{"compound": "Pn-3m Cu2O(110)/P6_3/mmc CaIn2P2(10-10) heterojunction", "method": "r2SCAN+rVV10 with HSE06 band edges", "Ev(Cu2O) - Ev(CaIn2P2) [eV]": -1.47, "Ec(Cu2O) - Ec(CaIn2P2) [eV]": -0.663}
{"compound": "Pnma NiSi(001)/I-42d AgAlSe2(110) junction", "method": "r2SCAN+rVV10", "shortest interatomic distance across the interface [Å]": 2.31, "dipole-induced potential shift at the interface [eV]": -0.470}
{"compound": "R-3m CdCN2(01-12)/Pm-3m SrMnO3(100) heterojunction", "method": "r2SCAN+rVV10 with HSE06 band edges", "Ev(CdCN2) - Ev(SrMnO3) [eV]": 0.549, "Ec(CdCN2) - Ec(SrMnO3) [eV]": 2.20}
{"compound": "Tl(0001) contact to ML WS2", "method": "r2SCAN+rVV10 with HSE06 band edges", "remark": "this method failed a lab check: a barrier's change between two contacts, against spectra", "Schottky barrier Φn [eV]": 0.283, "Schottky barrier Φp [eV]": 1.78}
{"compound": "Pmc2_1 AlGaN2(100) [wurtzite (11-20)]/F-43m GaAs(110) junction", "method": "r2SCAN+rVV10", "work of separation W_sep [J/m2]": 1.11, "shortest interatomic distance across the interface [Å]": 1.93, "dipole-induced potential shift at the interface [eV]": -0.0705}
{"compound": "I4/mcm Hf2Ge(101)/P6_3/mmc Cr2AlC(10-10) junction", "method": "r2SCAN+rVV10", "work of separation W_sep [J/m2]": 2.56, "shortest interatomic distance across the interface [Å]": 2.33, "contact potential difference [eV]": -0.864}
{"compound": "PbGa2O4", "space_group": "Ama2", "method": "HSE06", "HSE06 Fermi surface complexity factor for electrons": 1.2, "smallest principal electron effective mass (HSE06) [mₑ]": 0.71, "maximum eigenvalue of the electron effective mass tensor at the HSE06 level [mₑ]": 1.28, "minimum vertical separation between the two lowest conduction bands near the CBM (HSE06) [eV]": 0.57, "assured electron Fermi-surface complexity factor Nv*K* at the HSE06 level": 1, "assured electron density-of-states effective mass (HSE06) [mₑ]": 0.83}
{"compound": "LaAlxSc1−xO3 (x = 0.25)/SrHfxGe1−xO3 (x = 0.5) heterojunction, (001) orientation, at the in-plane lattice constant of KTaO3", "method": "a dielectric-dependent hybrid + SOC", "Ev(LaAl0.25Sc0.75O3) - Ev(SrHf0.5Ge0.5O3) [eV]": 0.422, "calculated energy gap of LaAl0.25Sc0.75O3 [eV]": 6.28, "calculated energy gap of SrHf0.5Ge0.5O3 [eV]": 6.96}